Computed values

[r²SCAN] UFe2P2 (I4/mmm), Nb substituting for U, 1 in 5 (remark: doubtful: it includes the strain energy of another functional's geometry): energy of substitution = 0.69 eV
[PET-OMat-S (machine-learned potential)] ScIn3GaN5 (11-20) (R3m, No. 160), 6.9 Å film: surface formation energy = 1.30 J m-2
[SevenNet-l3i5 (machine-learned potential)] CuAu-type NbIr, nickel substituting for iridium, 1 in 16: energy of substitution = 0.54 eV
[r²SCAN] Sc4O (Pm-3m, No. 221), neutral scandium vacancy defect (14-fold site), 35-atom cell: DOS within ~0.4 eV of EF = 1.268 states/eV per atom
[HISS] KY2MnO5 (Immm, No. 71) (remark: doubtful): calculated bandgap energy = 2.13 eV
[optB88-vdW] In2Ga2BAs5 (I-4m2) (remark: doubtful: it includes the strain energy of another functional's geometry): ΔEf = -0.04 eV per atom
[LDA] Ta3NbP4 (100) (Imm2, No. 44), 4.9 Å film: E_vac − EF = 4.44 eV
[r2SCAN+D3(BJ)] In7GaSe8 (P3m1, No. 156), neutral selenium vacancy defect (site 8 of 8), 48-atom cell, from the pure elements: formation enthalpy = 2.60 eV
[r²SCAN] GaAl3N3Sb, two-dimensional (2D) nanosheet: cell parameter a = 3.103 Å, out-of-plane distance between the outermost atoms = 10.33 Å
[r²SCAN] La3PdGe3 (Imm2, No. 44), neutral palladium vacancy defect, 35-atom cell: DOS within ~0.4 eV of EF = 0.693 states/eV per atom
[PBEsol] Ru4Co4NiRh3 (Fmm2, No. 42): ΔEf = 0.11 eV per atom
[HSE06] auricupride (AuCu3), silver substituting for gold, 1 in 8: energy of substitution = 0.52 eV
[LDA] YRh2Sn (100) (I4/mmm, No. 139), 6.7 Å film: calculated bandgap energy = 0.00 eV
[GAM] ZrCo5 (F-43m, No. 216): DOS within ~0.4 eV of EF = 1.429 states/eV per atom, spin polarization ratio near the Fermi energy = -70.43 %, largest local spin magnetic moment μ_spin = 1.868 μ_B
[LDA] ScTeI (Pmmn, No. 59), two-dimensional (2D) nanosheet, 1 layer: electron affinity (EA) = 4.67 eV
[r²SCAN] Mg2Sc6C (Fm-3m), B substituting for C, 1 in 4: cell parameter a = 9.276 Å, average bond length at the dopant site (6 nearest neighbors) = 2.316 Å, change in average atomic volume = 1.161 %
[rev-vdW-DF2] Sr5Ge2Sb (Fmmm, No. 69), neutral strontium vacancy defect (9-fold site), 32-atom cell: DOS within ~0.4 eV of EF = 0.412 states/eV per atom
[PBEsol] Ag8AlGa3 (Cm): calculated bandgap energy = 0.00 eV
[PBEsol] Ni6InSn (P4/mmm): DOS within ~0.4 eV of EF = 1.087 states/eV per atom, spin polarization ratio near the Fermi energy = -15.06 %, largest local spin magnetic moment μ_spin = 0.156 μ_B
[HSE06] Ti2NbAl3 (Cmmm): calculated bandgap energy = 0.00 eV
[PBEsol+DMFT] Sr4Cu2O4BrClI2 (Amm2, No. 38): calculated bandgap energy = 1.51 eV
[HSE06] CoTi2Si2 (100) (P4/mbm, No. 127), 8.8 Å film: E_vac − EF = 4.12 eV
[r2SCAN+rVV10] NbTi2Te6 (C2/m, No. 12): ΔEf = -0.71 eV per atom
[r²SCAN] Cd3HgZn4S8 (Pm, No. 6), gold substituting for zinc (site 1 of 4), 1 in 8: energy of substitution = 2.86 eV